Sc₂Ru₂Al (space group Immm), (001)-plane biaxial strain: -0.8% by PET-OMat-S (machine-learned potential) (remark: without LO-TO splitting) -> highest-frequency Γ mode without LO–TO splitting 384 1/cm
W₂C (space group P3̄1m) by LDA -> DOS within ~0.2 eV of EF 0.549 states/eV per atom
Ba₃Sr₃As₂PBr₃ (space group Cm), (010)-plane biaxial strain: +2.4% by N12-SX -> calculated direct gap Eg,dir 2.086 eV
Ca₂PdO₄ (space group Cmmm) by SCAN+rVV10 -> ΔEf -2.3 eV atom⁻¹